First-principles data

formula & symmetry & case & theory & remark & result \\
\hline
LaNi$_{2}$PN & Cmcm & - & SevenNet-l3i5 (machine-learned potential) & - & B$_{0}$ 152 GPa \\
Pt$_{2}$ZrTiS$_{4}$Se$_{4}$ & C2/m & - & BEEF-vdW & - & ΔE$_{f}$ -0.75 eV per atom \\
CuZrSe$_{2}$ & P$\bar{3}$m1 & - & r²SCAN-L & - & computed band gap E$_{g}$ 0.00 eV \\
H3F2 & P1 & at 6 GPa & rVV10 & - & lowest Γ-point phonon frequency excluding acoustic modes (imaginary reported as negative) 70.82 cm⁻¹ \\
Cs$_{2}$LiInI$_{4}$ & P2/m & - & PET-OMat-S+D3(BJ) (machine-learned potential) & - & arithmetic mean of the Voigt and Reuss shear moduli 5.54 GPa; E$_{Hill}$ 14.66 GPa; Hill-averaged Poisson ratio 0.323; v$_{L}$ (polycrystal) 2.239 km/s; aggregate shear-wave velocity V$_{S}$ 1.145 km/s; Debye temperature (elastic) 108.2 K \\
Ag2CuPSe4 & I-4 & - & HSE06 & - & ΔE$_{f}$ -0.23 eV per atom \\
SnAs$_{2}$S$_{2}$Te$_{2}$ & R3m & - & MACE-MPA-0 (machine-learned potential) & doubtful: it includes the strain energy of another functional's geometry & ΔE$_{f}$ -0.05 eV per atom \\
FeNi$_{4}$Ge$_{3}$ & P4/mmm & - & PBEsol & without LO-TO splitting & maximum zone-center phonon frequency (no LO-TO splitting) 253 cm⁻¹ \\